{"formula": "monoclinic MgAg4", "sg": "C2/m", "xc": "r2SCAN", "reflectivity for light of wavelength 450 nm [%]": 71, "reflectivity for light of wavelength 550 nm [%]": 88, "reflectivity for light of wavelength 633 nm [%]": 94, "reflectivity for light of wavelength 650 nm [%]": 94}
{"formula": "hexagonal V4AuZnC2", "sg": "P-6m2", "xc": "r2SCAN", "reflectivity for light of wavelength 450 nm [%]": 55, "reflectivity for light of wavelength 550 nm [%]": 59, "reflectivity for light of wavelength 633 nm [%]": 58, "reflectivity for light of wavelength 650 nm [%]": 57}